Calculated properties

| formula | system | theory | H–As distance (4th to 6th nearest As atoms) [Å] | bond-stretching force constant k between H and its 4th through 6th closest As atoms [eV/Å²] |
|---|---|---|---|---|
| gallium(III) arsenide | H interstitial (H_i), charge -1 | DFT (r2SCAN) | 2.90 | 0.6 |